First-principles data

At the DFT (LDA) level, HfTiO4 (space group P-4m2) shows a theoretical minimum direct band gap of 2.410 eV.